* dried amorphous SiO₂ surface with strained, exposed Si and a free OH density of 1.4 nm⁻², surface O atom (bonded to H and Si; donating an H bond to O; 0.8 Å below the adsorbate-free surface's top heavy atom) beside reacted tBuCOOH (split into C5H9O2 (on Si) and H (on O)), adsorption density 0.69 nm⁻²: HSE06 ΔSCF on r2SCAN+rVV10 geometries (remark: its lab check passed, but had no case like this; one small patch, and a learned potential made the glass; the surface is metastable, as it has a lower form; other products may be lower) O 1s BE (vs. E_vac of the adsorbate-free surface, one-point calibration to experiment) 537.99 eV, ΔBE(O 1s) vs. the substrate peak -0.17 eV